DFT results

GLLB-SC predicts that Rb4Si2GeCS2 (Cm) (+2.4% uniaxial strain along [100], other dimensions held) has a mean electron mass of 0.82 m_e.
DFT-LDA predicts that BiSbSe2Te (R3m) (remark: doubtful: the gap is so narrow that the bands may be inverted) has a mean electron mass of 0.10 m_e.
DFT (PBEsol) gives MgCd3S2Se2 (Amm2) (+1.2% biaxial strain in the (010) plane) a mean electron mass of 0.11 m_e.
DFT (PBEsol) gives ditantalum pentoxide (Cmmm) (+0.5% biaxial strain in the (001) plane) (remark: doubtful) a mean electron mass of 0.39 m_e.
AM05 gives B3PAsSb (P3m1) a mean electron mass of 0.33 m_e.
DFT (PBEsol) gives KSrZrNbO6 (P4/nmm) (+0.75% biaxial strain in the (001) plane) (remark: doubtful) a mean electron mass of 0.43 m_e.
DFT (r2SCAN) gives In2PAs (P3m1) a mean electron mass of 0.06 m_e.
PBE+D4 gives Al2Ga2AsP3 (Fmm2) a mean electron mass of 0.34 m_e.
DFT-LDA gives Co3LaB4O12 (R32) a mean electron mass of 1.74 m_e.
PBE+U predicts that MnCdSeTe (R3m) (remark: not the ground state) has a mean electron mass of 0.09 m_e.
PBE+D3(BJ) gives ordered Ga0.5Al0.5Sb (R3m) a mean electron mass of 0.03 m_e.
RPBE gives anhydrous calcium sulfate (F-43m) (+2% uniaxial strain along [111]) a mean electron mass of 0.71 m_e.
DFT-LDA gives AlGaIn2O6 (R3) a mean electron mass of 0.23 m_e.
revTPSS predicts that GeSiO4 (Cc) (+2% biaxial strain in the (100) plane, other dimensions held) has a mean electron mass of 0.56 m_e.
DFT (PBE) predicts that TlAlH4 (I4/mcm) (+4.5% biaxial strain in the (001) plane) has a mean electron mass of 0.30 m_e.
DFT (r2SCAN) gives SnHf2SiO8 (I-4m2) (-3% biaxial strain in the (110) plane) a mean electron mass of 0.59 m_e.